DFT results

Within rVV10, an atomically thin sheet of CrGe₂F₆ in P1̄, No. 2 (1L nanosheet) is found to have a magnetization M of 0.44 μB/atom. Within MS-PBEl, UFeAs2 in P4/nmm is found to have a magnetization M of 0.17 μB/atom.